We ran r²SCAN on an O atom (bonded to 4 In; 3.42 Å from the defect) at interstitial H (charge -1; as a hydroxyl; nearest metals In at 2.4 Å, In at 2.7 Å, In at 2.7 Å, In at 2.8 Å and Zn at 2.8 Å) in a-InZnO (In:Zn = 2:1) (remark: not checked against measurements; a learned potential made the glass; the structure isn't a minimum in HSE06; it may ionize in a larger cell; metals trap two of the electrons, and in HSE06 such forms are almost never as stable as charge +1; without the cell's charged background, about 0.2 eV higher per unit of positive charge; with the core hole its sign may differ) and found that its initial-state O 1s binding-energy shift (relative to its element's mean in the defect-free film) is -0.65 eV and its initial-state O 1s binding-energy shift (relative to the same atom without the defect) is -0.06 eV. When the splitting of Ti(OH)3-OTi(OH)3 (model cluster for TiO2) at its Ti–O bond by aqueous HF with two etchant molecules taking part (3 additional explicit water molecules, 1 M preassociated etchant, incoming ligand binds to the metal first) is calculated with ωB97M-V/SMD//B3LYP-D4 (remark: this method missed its lab check; includes the metal's uptake of water; the metal may hold too few waters; forms with a further bridge, which can be much lower, were left out), the Gibbs energy of the product complex relative to the separated reactants (25 °C) is -49.4 kJ/mol. We ran r²SCAN on Zr at the coincidence interface of Ru(0001) with Si-terminated 3C-SiC(111) (one solute atom per 0.76 nm², matched at 4:3 surface cells, rotated by 30°, SiC strained by 1.4% and 1.4%) (remark: this method missed its lab check; an idealized interface, with no sites tried inside the SiC; a lower, rearranged form on a fracture surface isn't counted) and found that its Rice-Wang change in the work of separation per solute atom (negative if embrittling) (solute on the Ru fracture surface) is 0.25 eV and its change in the work of separation per area (solute on the Ru fracture surface) is 0.05 J/m². When chlorine diffusion along the coincidence-site-lattice interface between iridium (111) and titanium-terminated TiN(111) (16:13 heterointerface supercell, azimuthal angle 13.9°, misfit strain of 0.8% and 0.8% accommodated in TiN) is calculated with GGA-PBEsol (remark: the same calculation in r2SCAN missed its lab check; an idealized interface), the migration barrier of the pair of substitutional Cl and a vacancy on Ir sites (along [-101]) is 3.97 eV, the migration barrier of the pair of substitutional Cl and a vacancy on Ir sites (along [1-21]) is 3.97 eV, the migration barrier of the Cl interstitial or interstitialcy (along [-101]) is 2.04 eV and the migration barrier of the Cl interstitial or interstitialcy (along [1-21]) is 2.04 eV. When the gas-phase ion-pair formation e⁻ + Zr(SiMe3)(OMe)3 → Zr(OMe)3⁺ + SiMe3⁻ + e⁻ is calculated with B2GP-PLYP-D3(BJ)//ωB97X-D3(BJ) (remark: not checked against measurements), the thermochemical threshold energy at 0 K is 7.65 eV. When an In atom (bonded to 5 O; 3.46 Å from the defect) at interstitial H (charge +1; as a hydroxyl; nearest metals Ga at 2.4 Å, In at 2.6 Å, Ga at 2.9 Å, In at 2.9 Å and In at 3.1 Å) in a-InGaO (In:Ga = 2:1) is calculated with r²SCAN (remark: not checked against measurements; a learned potential made the glass; without the cell's charged background, about 0.2 eV higher per unit of positive charge; with the core hole its sign may differ), the initial-state In 1s binding-energy shift (relative to its element's mean in the defect-free film) is 0.28 eV and the initial-state In 1s binding-energy shift (relative to the same atom without the defect) is 0.12 eV. We ran DD-PBE0 on HSE06 geometries on fluorine incorporated on the carbon sublattice adjacent to scandium incorporated on the silicon sublattice in 4H-CSi (4H polytype, charge +1, spin 1/2, on the hexagonal site of C and the quasi-cubic site of Si, about Cs symmetry, nucleus: Si with 4 C at 1.87 to 1.90 Å, 2.92 Å from the atom with the most spin, mean of 2 alike) and found that its net spin on the atom (in its Voronoi cell) is 0.019 electrons. We ran r2SCAN on HSE06 geometries on beryllium incorporated on the aluminum sublattice in alpha-Al2O3 (charge +1, spin 1, about C1 symmetry, nucleus: O with 4 Al at 1.87 to 2.03 Å, 2.48 Å from the atom with the most spin) and found that its quadrupole coupling eQVzz/h of ¹⁷O is -0.97 MHz and its net spin on the atom (in its Voronoi cell) is 0.142 electrons. We ran RPBE on Pt diffusion along the coincidence interface of Cu(111) with Si-terminated 3C-SiC(111) (matched at 13:9 surface cells, rotated by 13.9°, SiC strained by -1.4% and -1.4%) (remark: the same calculation in r2SCAN missed its lab check; an idealized interface) and found that its migration barrier of the pair of substitutional Pt and a vacancy on Cu sites (along [-101]) is 1.00 eV and its migration barrier of the pair of substitutional Pt and a vacancy on Cu sites (along [1-21]) is 1.00 eV. When atomic Zr on a single HfS2 sheet (1T polytype, isolated adatom) is calculated with GGA-PBEsol (remark: the same calculation in r2SCAN+rVV10 missed its lab check on barriers), the hopping diffusion barrier in the easiest direction is 1.076 eV. When near-interface H interstitial in HfO2/Ge(001) (3.8 Å into the amorphous HfO2 from interface 1, the upper (001) face of Ge against HfO2, bonded to 1 O at charge +1, bonded to 3 Hf at charge -1, Fermi level at the VBM of Ge, against H2 molecules) is calculated with r²SCAN (remark: one site in one model; includes a wider rearrangement of the stack; its depth differs with its charge; not checked against measurements), the formation energy (charge +1) is -0.59 eV. When carbon incorporated on the oxygen sublattice adjacent to lanthanum incorporated on the zirconium sublattice in hafnium zirconium oxide (HfZrO4) (space group Pc, no. 7) (polar orthorhombic phase, Hf and Zr in alternate (001) planes, charge 0, spin 1/2, on the O site with 1 Hf and 2 Zr at a mean 2.11 Å, about C1 symmetry, nucleus: C with 1 O at 1.44 Å, 1 Hf at 2.16 Å, 2 Zr at 2.18 to 2.88 Å and 1 La at 2.53 Å, part of the defect and with the most spin) is calculated with HSE06, the isotropic ¹³C hyperfine coupling a is 63.5 MHz, the axial ¹³C hyperfine coupling b (A∥ = a + 2b) is 62.2 MHz, the net spin on the atom (in its Voronoi cell) is 0.685 electrons, the net s spin on the atom (in its PAW sphere) is 0.020 electrons and the net p spin on the atom (in its PAW sphere) is 0.336 electrons. We ran ωB97M-V/C-PCM//B3LYP-D4 with no outer waters on the aqueous equilibrium [Y(H2PO4)(H2O)7]²⁺ + H2PO4⁻ ⇌ [Y(H2PO4)2(H2O)6]⁺ + H2O (ligand, in any protonation state: phosphate) (remark: the same calculation in ωB97M-V/SMD missed its lab check) and found that its log10 of the binding constant at 25 °C is 13.0. We ran r²SCAN on an O atom (bonded to 1 Ga and 3 Zn; 3.59 Å from the defect) at an O vacancy (charge +2; the missing O was bonded to 4 Zn; nearest metals Zn at 2.0 Å, Zn at 2.2 Å, Zn at 2.6 Å, Zn at 2.9 Å and Zn at 3.3 Å) in a-GaZnO (Ga:Zn = 1:5) (remark: not checked against measurements; a learned potential made the glass; without the cell's charged background, about 0.2 eV higher per unit of positive charge; with the core hole its sign may differ) and found that its initial-state O 1s binding-energy shift (relative to its element's mean in the defect-free film) is -0.02 eV and its initial-state O 1s binding-energy shift (relative to the same atom without the defect) is -0.53 eV. When an O atom (bonded to 1 Ga and 3 Zn; 3.75 Å from the defect) at an O vacancy with one H 2.7 Å away (charge -1; as H on metal; the missing O was bonded to 1 In and 3 Zn; the metals nearest to the vacant site are In at 1.4 Å, Zn at 2.2 Å, Zn at 2.4 Å, Zn at 3.0 Å and In at 3.2 Å) in am-InGaZnO4 is calculated with r²SCAN (remark: such values missed their lab check; a learned potential made the glass; metals trap two of the electrons, and in HSE06 such forms are almost never as stable as charge +1; includes a lasting rearrangement of the glass; the sign means little, as η is near 1), the quadrupole coupling C_Q of ¹⁷O is 3.50 MHz and the field-gradient asymmetry η is 0.93. When the reaction Si-C + CH3OH → Si-OCH3 + H-C of one molecule with one Si-C bond in H-containing amorphous SiBCN (8 at.% H, simulated as Si28B24N54C8H10) (at one 1.77 Å bond picked for a low product, with the attacked Si bonded to 2 N and 1 C, and the leaving C to 1 B and 2 Si at angles of 110° and 117° to the bond) is calculated with r2SCAN+rVV10 (remark: this method missed its lab check on reaction energies; the glass is a bond-switching model; other bonds change too; this glass's gap and easiest reactions may be those of defects; the molecule splits at another bond first; the attacked bond doesn't fully break), the reaction energy (from the free gas and the empty glass, negative if favourable) is -3.07 eV. When rhodium incorporated on the silicon sublattice in beta-N4Si3 (charge 0, spin 1/2, about Cs symmetry, nucleus: N with 2 Si at 1.69 to 1.71 Å and 1 Rh at 1.95 Å, 1.95 Å from the atom with the most spin, mean of 2 alike) is calculated with r2SCAN on HSE06 geometries, the quadrupole coupling eQVzz/h of ¹⁴N is -2.65 MHz and the net spin on the atom (in its Voronoi cell) is 0.094 electrons. We ran LAK on r2SCAN geometries on an O atom (bonded to 3 Ga; 3.84 Å from the defect) at interstitial H (charge -1; as H on metal; nearest metals Ga at 1.5 Å, Ga at 2.5 Å, Ga at 2.8 Å, Ga at 3.0 Å and Ga at 3.2 Å) in am-Ga2O3 (remark: such values missed their lab check; a learned potential made the glass; usually not the lowest form at this charge; includes a lasting rearrangement of the glass) and found that its quadrupole coupling C_Q of ¹⁷O is 5.46 MHz. We ran LAK on r2SCAN geometries on an O atom (bonded to 1 In and 3 Zn; 3.20 Å from the defect) at an O vacancy (charge 0; the missing O was bonded to 2 In and 2 Zn; nearest metals Zn at 1.6 Å, Zn at 1.8 Å, In at 1.8 Å, In at 2.5 Å and Zn at 3.7 Å) in amorphous phase of In-Ga-Zn-O with 3:1:1 cation stoichiometry (remark: such values missed their lab check; a learned potential made the glass) and found that its quadrupole coupling C_Q of ¹⁷O is -1.37 MHz. When C diffusion along the coincidence interface of Mo(110) with N-terminated wurtzite AlN(000-1) (6:5 heterointerface supercell, azimuthal angle 19.5°, misfit strain of 1.4% and -0.6% accommodated in AlN) is calculated with r²SCAN (remark: this method missed its lab check; an idealized interface; some host atoms leave their sites in the lowest form), the segregation energy from its most stable site in bulk Mo (negative if bound) is -1.25 eV. We ran r²SCAN on Mo_Cu at the (112)[1-10] symmetric tilt grain boundary in θ-CuAl2 (one solute per 0.83 nm² of boundary area) (remark: not checked against measurements) and found that its segregation energy from a substitutional site in bulk CuAl2 (negative if bound) (most stable site) is -1.16 eV. We ran ωB97X-D3(BJ) on the SiH3N(CH3)2 + (CH3)3CNH2 → SiH3NHC(CH3)3 + HN(CH3)2 protolysis transition state in the gas phase (singlet PES) and found that its H-N distance (forming bond) is 1.23 Å and its H-N Mayer bond order (forming bond) is 0.52. When dissolved Ir in TiSi2 (space group Fddd) (rich limits set by the pure elements or spontaneous vacancies, ignoring other compounds) is calculated with optB86b-vdW on r2SCAN geometries (remark: not checked against measurements), the equilibrium activation energy of diffusion as an interstitial, from its most stable site (Ti-rich) is 2.73 eV and the equilibrium activation energy of diffusion as an interstitial, from its most stable site (Si-rich) is 3.74 eV. When a native tellurium interstitial in zinc-blende CdTe (in the q = +2 charge state) is calculated with r²SCAN (remark: metastable, as the same atoms form a lower defect), the Bader charge of Te (one atom 0.0 Å from the defect's centre) is 0.00 e, the Bader charge of Te (one atom 2.8 Å from the defect's centre) is -0.41 e, the Bader charge of Te (mean over 2 atoms 3.0 Å from the defect's centre) is -0.48 e, the Bader charge of Cd (one atom 3.1 Å from the defect's centre) is 0.59 e, the Bader charge of Cd (one atom 3.2 Å from the defect's centre) is 0.58 e and the Bader charge of Cd (one atom 3.3 Å from the defect's centre) is 0.60 e.